First-principles data

crystal	symmetry	theory	formation energy [eV per atom]
Pt$_3$Si$_5$Zn	C2/c	r²SCAN	-0.51
zinc-blende CFe	-	r2SCAN+rVV10	0.63
Br$_2$CaO$_2$Pb$_2$	Pnma	r2SCAN+rVV10	-1.78
CaCs$_6$O$_8$TeV$_2$	P-3m1	r²SCAN	-2.37
MgO$_6$Y$_2$Zr	P2$_1$/c	r²SCAN	-3.62
CrS$_3$V	P2$_1$/m	r²SCAN	-1.13
LuScP₂	P4/mmm	r²SCAN	-1.73
AgAlP$_2$S$_6$	P-31c	r2SCAN+rVV10	-0.53